Task: estimate the r2SCAN meta-GGA result for a (100) slab of K2Ba2TeO6 (C2/c) (remark: may be polar).
Answer: surface energy 1.04 J/m2